Calculated properties

At the r2SCAN level, Ti4N3 (space group I4/mmm) shows a formation energy of -1.73 eV/atom.
At the r2SCAN+rVV10 level, copper ditelluride (CuTe2) (space group P-3m1) shows a resistivity times mean free path along worst axis of 10.4 ×10⁻¹⁶ Ω m².
At the r2SCAN level, La2Pd3SnGe4 (space group P-4m2) shows a field gradient Vzz (La) of 5.40 ×10²¹ V/m², a field gradient's asymmetry (La) of 0.65, a quadrupole coupling size (La) of 26.9 MHz, a highest NQR line (La) of 5.51 MHz, a field gradient Vzz (Sn) of -11.1 ×10²¹ V/m² and a field gradient's asymmetry (Sn) of 0.00.
At the r2SCAN level, SrMg4Ir2 (space group P42/mnm) shows a unscreened plasma energy of free electrons of 4.01 eV, a lowest plasmon of 8.08 eV, a plasmonic quality −ε1/ε2 at 633 nm of 0.19, a sunlight absorbed by an opaque piece of 40 %, a daylight through a 10 nm film of 25 % and a width of hyperbolic range of 0.00 eV.
At the r2SCAN+rVV10 level, YCl4 (space group C2/m) shows an elastic constant (C44) of 4.0 GPa, an elastic constant (C55) of 3.1 GPa, an elastic constant (C66) of 4.6 GPa, an elastic constant (C15) of -4.8 GPa, an elastic constant (C25) of -0.3 GPa and an elastic constant (C35) of 0.3 GPa.
According to r2SCAN+rVV10 shifted to the HSE06 gap, C16H14N4O3S (space group P-1) has a refractive index at long wavelengths of 1.86, an electronic permittivity of 3.45, a refractive index at 589 nm of 1.93, a birefringence at long wavelengths of 0.511, a birefringence at 589 nm of 0.610 and an onset of direct absorption at 1 per μm of 3.65 eV.
At the r2SCAN shifted to the HSE06 gap + spin-orbit coupling level, HgZn2Te3 (space group Cc) shows a refractive index at 589 nm (at 16° from c) of 3.33, a refractive index at 589 nm (along b) of 3.39 and a refractive index at 589 nm (at 35° from a) of 3.39.
According to r2SCAN, Ca3La3Sn4 (space group Amm2) has a log moment slope with log volume of 2.24 and a hydrostatic bulk modulus of 46.9 GPa.